DFT results

r²SCAN run on BFeGa (P2/c, monoclinic) finished: formation energy = -0.1 eV atom⁻¹
HSE06 fit to orders, Monte Carlo run on Fe3GaO6 (Pna21, orthorhombic), transition: Curie finished: Curie point from an HSE06 fit to magnetic orderings = 317 K
HSE run on BiGaO3 (Cm, monoclinic) finished: calculated VBM–CBM gap = 3.3 eV
r²SCAN run on Ge3MoN3 (P-3m1) finished: density = 6.27 g/cm3, energy relative to the most stable decomposition products = 83 meV atom⁻¹, atomization energy per atom = 4.70 eV atom⁻¹, DOS at EF = 0.11 per eV per atom